Formula & Case & Functional & Remark & Result \\
\hline
tetragonal (P42/nmc) HfO2 with Al on 6.25% of the cation sites and compensating vacancies on 1.56% of the O sites & clamped to the polar phase's (111) plane at +1% biaxial strain, in its own lowest orientation, one quasi-random Hf30Al2O63 cell & r2SCAN+rVV10 & the tetragonal cell is distorted, and is tetragonal only on average & effective coordination number of aluminum 4.0; mean bond distance of Al to its bonded neighbours 1.802 Å; effective coordination number of hafnium 6.4; mean bond distance of Hf to its bonded neighbours 2.129 Å; effective coordination number of oxygen 3.1; mean bond distance of O to its bonded neighbours 2.102 Å \\
25 cation% B-doped layered hexagonal AlN (buckling suppressed, dopants filling complete columns parallel to c) & variable-cell relaxation to zero stress, Al$_{36}$B$_{12}$N$_{48}$ supercell & r2SCAN+rVV10 & - & effective coordination number of aluminum 3.5; mean bond distance of Al to its bonded neighbours 1.865 Å; effective coordination number of boron 2.9; mean bond distance of B to its bonded neighbours 1.561 Å; effective coordination number of nitrogen 2.8; mean bond distance of N to its bonded neighbours 1.731 Å \\
tetragonal (P42/nmc) Hf0.5Zr0.5O2 with Al on 12.5% of the cation sites and compensating vacancies on 3.12% of the O sites & clamped to the polar phase's (111) plane at -2% biaxial strain, in its own lowest orientation, one quasi-random Hf14Zr14Al4O62 cell & r2SCAN+rVV10 & the tetragonal cell is distorted, and is tetragonal only on average & effective coordination number of aluminum 4.2; mean bond distance of Al to its bonded neighbours 1.812 Å; effective coordination number of hafnium 6.5; mean bond distance of Hf to its bonded neighbours 2.120 Å; effective coordination number of zirconium 6.8; mean bond distance of Zr to its bonded neighbours 2.143 Å \\
layered hexagonal (held flat) AlN with Sc on 45.8% of the cation sites & stress-free, one quasi-random Al26Sc22N48 cell & r2SCAN+rVV10 & - & effective coordination number of aluminum 4.5; mean bond distance of Al to its bonded neighbours 1.986 Å; effective coordination number of scandium 4.8; mean bond distance of Sc to its bonded neighbours 2.120 Å; effective coordination number of nitrogen 4.6; mean bond distance of N to its bonded neighbours 2.040 Å \\
Mg and Hf co-doped wurtzite AlN (4.17% and 4.17% of cation sites, respectively) & zero pressure, one Al$_{44}$Mg$_2$Hf$_2$N$_{48}$ SQS & r2SCAN+rVV10 & - & effective coordination number of aluminum 4.0; mean bond distance of Al to its bonded neighbours 1.893 Å; effective coordination number of magnesium 4.0; mean bond distance of Mg to its bonded neighbours 2.041 Å; effective coordination number of hafnium 4.0; mean bond distance of Hf to its bonded neighbours 2.030 Å \\
wurtzite AlN doped with 33.3% Gd on the cation sites & (0001) layer biaxially strained by 0%, one Al$_{32}$Gd$_{16}$N$_{48}$ quasirandom cell, no configurational averaging & r2SCAN+rVV10 & - & effective coordination number of aluminum 3.9; mean bond distance of Al to its bonded neighbours 1.924 Å; effective coordination number of gadolinium 4.0; mean bond distance of Gd to its bonded neighbours 2.258 Å; effective coordination number of nitrogen 3.3; mean bond distance of N to its bonded neighbours 1.966 Å \\
rock salt AlN with Mg on 33.3% of the cation sites and Ta on 16.7% of the cation sites & stress-free, one quasi-random Al24Mg16Ta8N48 cell & r2SCAN+rVV10 & - & effective coordination number of aluminum 5.6; mean bond distance of Al to its bonded neighbours 2.053 Å; effective coordination number of tantalum 5.6; mean bond distance of Ta to its bonded neighbours 2.069 Å; effective coordination number of magnesium 5.8; mean bond distance of Mg to its bonded neighbours 2.156 Å \\
wurtzite AlN with Mg on 8.33% of the cation sites and Zr on 8.33% of the cation sites & (0001) film at -3% biaxial strain, one quasi-random Al40Mg4Zr4N48 cell & r2SCAN+rVV10 & - & effective coordination number of aluminum 4.0; mean bond distance of Al to its bonded neighbours 1.870 Å; effective coordination number of magnesium 4.0; mean bond distance of Mg to its bonded neighbours 2.019 Å; effective coordination number of zirconium 4.0; mean bond distance of Zr to its bonded neighbours 2.032 Å \\
polar o-ZrO$_2$ with 6.25% of the cations replaced by Al and 1.56% of the O sites left vacant as compensation & in-plane cell vectors of the polar phase's (001) plane scaled by -1% biaxial strain, own orientation of lowest energy, one special quasi-random Zr$_{30}$Al$_2$O$_{63}$ cell & r2SCAN+rVV10 & - & effective coordination number of aluminum 5.0; mean bond distance of Al to its bonded neighbours 1.899 Å; effective coordination number of zirconium 6.6; mean bond distance of Zr to its bonded neighbours 2.132 Å; effective coordination number of oxygen 3.3; mean bond distance of O to its bonded neighbours 2.114 Å \\
Sr and Ti co-doped wurtzite AlN (4.17% and 4.17% of cation sites, respectively) & zero pressure, one Al$_{44}$Sr$_2$Ti$_2$N$_{48}$ SQS & r2SCAN+rVV10 & - & effective coordination number of aluminum 4.0; mean bond distance of Al to its bonded neighbours 1.897 Å; effective coordination number of strontium 4.0; mean bond distance of Sr to its bonded neighbours 2.342 Å; effective coordination number of titanium 4.0; mean bond distance of Ti to its bonded neighbours 1.924 Å \\
wurtzite AlN with Ca on 16.7% of the cation sites and Ti on 16.7% of the cation sites & (0001) film at +2% biaxial strain, one quasi-random Al32Ca8Ti8N48 cell & r2SCAN+rVV10 & - & effective coordination number of aluminum 3.9; mean bond distance of Al to its bonded neighbours 1.918 Å; effective coordination number of calcium 4.2; mean bond distance of Ca to its bonded neighbours 2.297 Å; effective coordination number of titanium 3.8; mean bond distance of Ti to its bonded neighbours 1.937 Å \\
cubic zinc-blende Al$_{0.67}$Sc$_{0.33}$N with 2.08% of the cations substituted by Mg and 2.08% by Ti & zero pressure, one Al$_{30}$Sc$_{16}$TiMgN$_{48}$ SQS & r2SCAN+rVV10 & - & effective coordination number of aluminum 4.0; mean bond distance of Al to its bonded neighbours 1.911 Å; effective coordination number of scandium 4.0; mean bond distance of Sc to its bonded neighbours 2.073 Å; effective coordination number of magnesium 4.0; mean bond distance of Mg to its bonded neighbours 2.066 Å \\
rock salt-type AlN:Lu (50% of cations) & zero pressure, one Al$_{24}$Lu$_{24}$N$_{48}$ SQS & r2SCAN+rVV10 & - & effective coordination number of aluminum 5.1; mean bond distance of Al to its bonded neighbours 2.074 Å; effective coordination number of lutetium 5.8; mean bond distance of Lu to its bonded neighbours 2.288 Å; effective coordination number of nitrogen 5.1; mean bond distance of N to its bonded neighbours 2.160 Å \\
anatase polymorph of TiO$_2$ with 1 O-site vacancy and substitution of 2 Ti by Al per 16 formula units & minimum-energy configuration among those examined, no residual stress, sp. gr. P2/m & r2SCAN+rVV10 & not checked against measurements; its symmetry isn't settled & Al effective coordination number 5; Δr$_{max}$(Al) from the ideal site 0.33 Å; Δr$_{max}$(O) from the ideal site 1.21 Å \\
Mg and Ti co-doped wurtzite AlN (4.17% and 4.17% of cation sites, respectively) & zero pressure, one Al$_{44}$Mg$_2$Ti$_2$N$_{48}$ SQS & r2SCAN+rVV10 & - & effective coordination number of aluminum 4.0; mean bond distance of Al to its bonded neighbours 1.890 Å; effective coordination number of magnesium 4.0; mean bond distance of Mg to its bonded neighbours 2.036 Å; effective coordination number of titanium 4.0; mean bond distance of Ti to its bonded neighbours 1.919 Å \\
layered hexagonal phase of AlN with an erbium cation fraction of 8.33%, constrained to stay flat & zero pressure, one Al$_{44}$Er$_4$N$_{48}$ SQS & r2SCAN+rVV10 & - & effective coordination number of aluminum 4.5; mean bond distance of Al to its bonded neighbours 1.954 Å; effective coordination number of erbium 4.9; mean bond distance of Er to its bonded neighbours 2.192 Å; effective coordination number of nitrogen 4.4; mean bond distance of N to its bonded neighbours 1.964 Å \\
cubic rocksalt (B1) AlN with calcium and titanium substituting 8.33% and 8.33% of the cations, respectively & zero pressure, one Al$_{40}$Ca$_4$Ti$_4$N$_{48}$ SQS & r2SCAN+rVV10 & - & effective coordination number of aluminum 5.8; mean bond distance of Al to its bonded neighbours 2.041 Å; effective coordination number of titanium 5.8; mean bond distance of Ti to its bonded neighbours 2.056 Å; effective coordination number of calcium 6.0; mean bond distance of Ca to its bonded neighbours 2.230 Å \\
layered hexagonal phase of Al$_{0.67}$Sc$_{0.33}$N with a lanthanum cation fraction of 16.7%, constrained to stay flat & in-plane lattice fixed to that of wurtzite (0001) at -2% biaxial strain, one Al$_{24}$Sc$_{16}$La$_8$N$_{48}$ special quasirandom structure & r2SCAN+rVV10 & - & effective coordination number of aluminum 3.5; mean bond distance of Al to its bonded neighbours 1.855 Å; effective coordination number of scandium 4.1; mean bond distance of Sc to its bonded neighbours 2.078 Å; effective coordination number of lanthanum 3.7; mean bond distance of La to its bonded neighbours 2.313 Å \\
tetragonal (P42/nmc) HfO2 with Al on 3.12% of the cation sites and Ta on 3.12% of the cation sites & stress-free, one quasi-random Hf30AlTaO64 cell & r2SCAN+rVV10 & the tetragonal cell is distorted, and is tetragonal only on average & effective coordination number of aluminum 4.0; mean bond distance of Al to its bonded neighbours 1.814 Å; effective coordination number of hafnium 6.4; mean bond distance of Hf to its bonded neighbours 2.122 Å; effective coordination number of tantalum 5.4; mean bond distance of Ta to its bonded neighbours 1.976 Å \\
polar o-Hf$_{0.5}$Zr$_{0.5}$O$_2$ with 6.25% of the cations replaced by Al and 1.56% of the O sites left vacant as compensation & in-plane cell vectors of the polar phase's (001) plane scaled by +3% biaxial strain, own orientation of lowest energy, one special quasi-random Hf$_{15}$Zr$_{15}$Al$_2$O$_{63}$ cell & r2SCAN+rVV10 & - & effective coordination number of aluminum 5.0; mean bond distance of Al to its bonded neighbours 1.908 Å; effective coordination number of hafnium 6.2; mean bond distance of Hf to its bonded neighbours 2.122 Å; effective coordination number of zirconium 6.2; mean bond distance of Zr to its bonded neighbours 2.140 Å \\
wurtzite AlN doped with 25% Dy on the cation sites & zero pressure, one Al$_{36}$Dy$_{12}$N$_{48}$ SQS & r2SCAN+rVV10 & - & effective coordination number of aluminum 3.9; mean bond distance of Al to its bonded neighbours 1.914 Å; effective coordination number of dysprosium 4.1; mean bond distance of Dy to its bonded neighbours 2.228 Å; effective coordination number of nitrogen 3.5; mean bond distance of N to its bonded neighbours 1.943 Å \\
tetragonal ZrO$_2$:Al,W (P42/nmc, 6.25% Al and 3.12% W relative to all cations) & zero pressure, one Zr$_{29}$Al$_2$WO$_{64}$ SQS & r2SCAN+rVV10 & the tetragonal cell is distorted, and is tetragonal only on average & effective coordination number of aluminum 4.0; mean bond distance of Al to its bonded neighbours 1.810 Å; effective coordination number of zirconium 6.3; mean bond distance of Zr to its bonded neighbours 2.136 Å; effective coordination number of tungsten 5.3; mean bond distance of W to its bonded neighbours 1.888 Å \\
AlN with 18.8% cation-site Hf doping compensated by 6.25% cation-site vacancies in the layered-hexagonal (h-BN-type) phase, layers held planar & zero pressure, one Al$_{36}$Hf$_9$N$_{48}$ SQS & r2SCAN+rVV10 & - & effective coordination number of aluminum 4.4; mean bond distance of Al to its bonded neighbours 1.949 Å; effective coordination number of hafnium 4.8; mean bond distance of Hf to its bonded neighbours 2.079 Å; effective coordination number of nitrogen 4.2; mean bond distance of N to its bonded neighbours 1.973 Å \\
wurtzite Al$_{0.75}$Sc$_{0.25}$N doped with 16.7% La on the cation sites & (0001) layer biaxially strained by 0%, one Al$_{28}$Sc$_{12}$La$_8$N$_{48}$ quasirandom cell, no configurational averaging & r2SCAN+rVV10 & - & effective coordination number of aluminum 3.9; mean bond distance of Al to its bonded neighbours 1.923 Å; effective coordination number of lanthanum 4.1; mean bond distance of La to its bonded neighbours 2.344 Å; effective coordination number of scandium 4.0; mean bond distance of Sc to its bonded neighbours 2.107 Å \\